First-principles data

We ran r2SCAN meta-GGA on ZrV2Ga2 in I4/mmm and found that its permittivity at 633 nm (ε1) is 6.7 and its permittivity at 633 nm (ε2) is 25.